DFT results

* wurtzite-type AlN with scandium on 16.7% of the cation sites, filling adjoining basal planes sequentially, zero stress, Al40Sc8N48 supercell, homogeneous polarization switching via the layered hexagonal phase: LDA (remark: not checked against measurements) switching barrier 125.1 meV per formula unit, energy of the reversed state relative to the start, with the dopants left in place -0.2 meV per formula unit
* Hf0.5Zr0.5O2 (polar orthorhombic Pca2₁) doped with Gd on 6.25% of the cation sublattice and charge-balanced by vacancies on 1.56% of O sites, (001) film, -2% biaxial strain, Hf15Zr15Gd2O63 SQS cell, homogeneous polarization switching with polar and spacer layers interchanged: LDA (remark: not checked against measurements) switching barrier 43.3 meV per formula unit, energy of the reversed state relative to the start, with the dopants left in place 26.2 meV per formula unit, spontaneous polarization (half the charge switched along c) 55.5 μC/cm²